Simulation summary

## NiAs-type SnCu(10-10) surface, 14.6 Å thick
rev-vdW-DF2 results
remark: doubtful
density of states within about 0.2 eV of the Fermi level: 0.393 states/eV per atom

## hexagonal tungsten aluminum nitride W2AlN(10-10) surface (#194), 4.9 Å thick
r2SCAN results
density of states within about 0.2 eV of the Fermi level: 0.714 states/eV per atom

## CrMo3C2N2 (P-6m2), (11-20) surface, 7.1 Å film
PBE results
remark: doubtful
density of states within about 0.2 eV of the Fermi level: 0.595 states/eV per atom

## tetragonal Mn-Au compound MnAu2(001) surface (#139), 8.7 Å thick
LDA results
density of states within about 0.2 eV of the Fermi level: 0.642 states/eV per atom
spin polarisation near the Fermi level: -39.58 %
largest spin moment on one atom: 3.828 μB

## orthorhombic Ca-Bi compound CaBi2(001) surface (#63), 9.0 Å thick
revPBE+D3(BJ) results
density of states within about 0.2 eV of the Fermi level: 0.447 states/eV per atom

## NiAs-type CrSb(10-10) surface, 3.4 Å thick
PBEsol results
density of states within about 0.2 eV of the Fermi level: 0.866 states/eV per atom
spin polarisation near the Fermi level: 48.24 %
largest spin moment on one atom: 3.078 μB

## Ru
PBE results
density of states within about 0.2 eV of the Fermi level: 0.810 states/eV per atom
mean Fermi velocity: 6.708 10⁵ m/s

## Mo(110) surface, 8.8 Å thick
LDA results
density of states within about 0.2 eV of the Fermi level: 0.944 states/eV per atom